Simulation summary

| Compound | Space group | Case | experiment | Method | Remark | Result |
|---|---|---|---|---|---|---|
| ringwoodite (magnesium orthosilicate) | - | +5.4% shear strain between [001] and [110] | - | GGA-PBE | - | lowest zone-centre optic mode frequency (negative when imaginary) 185.8 cm⁻¹ |
| wurtzite aluminum arsenide | - | +3% biaxial strain in the (0001) plane, other dimensions held | unstrained AlAs (F-43m): band gap = 2.16 eV (298 K) | PBE+D3(BJ) | - | theoretical energy gap 1.32 eV |
| YScIn2N4 | Cm | +3% shear strain between [001] and [010] | - | optB88-vdW | - | electron effective mass 0.13 m₀ |
| Ge2Mn3O8 | P2_1/c | - | - | r²SCAN | - | magnetic moment per atom 1.00 μB/atom |
| ScLuAl2O6 | I-42m | - | - | r²SCAN | - | electron effective mass 1.19 m₀ |
| Cs2GeI6 | Fm-3m | -3.6% uniaxial strain along [110] | - | GGA-PBEsol | - | volumetric mass density 5.076 g cm⁻³; average nearest-neighbor distance ⟨dNN⟩ 3.009 angstrom; shortest Ge nearest-neighbour distance 2.760 angstrom; longest center-to-vertex distance in the Ge coordination polyhedron 2.779 angstrom |
| CdZnBr4 | - | sheet, on the lattice of CdZnCl4 | - | GGA-PBE | - | average nearest-neighbor distance ⟨dNN⟩ 2.655 angstrom; height difference Δz between the highest and lowest atoms 3.283 angstrom; mean Br-site bond distance (CN = 3) 2.694 angstrom |
| HfNb2N3 | I4/mmm | +1.5% biaxial strain in the (110) plane | - | WC | - | electronic density of states near the Fermi level (within about 0.2 eV) 0.358 states/eV per atom |
| W3Ag | Cmmm | at 4.5 GPa | - | GGA-PBEsol | - | longest center-to-vertex distance in the W coordination polyhedron 3.188 angstrom; change in cell volume -1.727 % |
| SnSi4C5 | I-4m2 | - | - | GGA-PBE | doubtful | hole effective mass mh* harmonically averaged over directions 0.519 m₀ |
| EuAl2Si2 | P-3m1 | +1.5% uniaxial strain along [0001], other dimensions held | - | GGA-PBE | - | max. atomic spin moment ms 6.509 μB; total energy per atom referenced to zero strain 1.240 meV atom⁻¹; axial stress under uniaxial loading (tensile positive) 1.410 GPa |
| AlBAs2 | R3m | on the lattice of GaBAs2 | - | DFT-LDA | - | lowest zone-centre optic mode frequency (negative when imaginary) 87.72 cm⁻¹ |